First-principles data

At the HSE06 hybrid DFT level, platinum at the silicon position (PtSi) in 3C-SiC (3C polytype, charge 0, spin 1, about Cs symmetry, nucleus: C with 3 Si at 1.85 to 1.89 Å and 1 Pt at 2.04 Å, 2.04 Å from the atom with the most spin) (remark: the ground state is unsure) shows a principal ¹³C hyperfine value (smallest in size) of -1.59 MHz, a principal ¹³C hyperfine value (middle in size) of 3.27 MHz, a principal ¹³C hyperfine value (largest in size) of 21.4 MHz and a core-polarization part of the isotropic ¹³C hyperfine coupling of -9.13 MHz. At the HSE06 hybrid DFT level, a sodium substitutional (NaC) in cubic diamond (C) (charge -1, spin 1, about C2v symmetry, nucleus: C with 3 C at 1.47 to 1.48 Å and 1 Na at 1.87 Å, with the most spin, mean of 2 alike) shows a principal ¹³C hyperfine value (smallest in size) of 8.55 MHz, a principal ¹³C hyperfine value (middle in size) of 8.77 MHz, a principal ¹³C hyperfine value (largest in size) of 119 MHz and a core-polarization part of the isotropic ¹³C hyperfine coupling of -44.1 MHz.